First-principles data

HSE12s predicts that monoclinic ScInAlGaN₄ [Cm, No. 8] (remark: doubtful: the cell and its end members may not have kept one structure) has a mixing enthalpy with respect to Cm ScInAl₂N₄ and Cm ScInGa₂N₄ of 1.446 meV per atom.